First-principles data

## perovskite KCoF$_3$
PBEsol, Reuss's bound at 300 K, on the crystal relaxed again in that results
compression modulus: 75 GPa
expt.: bulk modulus 75.19 GPa (perovskite, 298 K, isothermal, ultrasonic pulse)

## ε-TeI$_4$
GGA-PBE results
lattice parameter along the a axis: 18.260 Å
lattice parameter c: 12.274 Å
expt.: a = 16.12, c = 11.2 Å (tetragonal, X-ray diffraction)

## Fe2As (P4/nmm)
revPBE+D3 results
remark: in its own antiferromagnetic order
magnetic moment per atom: 0.00 μB per atom

## orthorhombic CuGeO$_3$
HSE06 results
formation energy from the elements: -1.33 eV/atom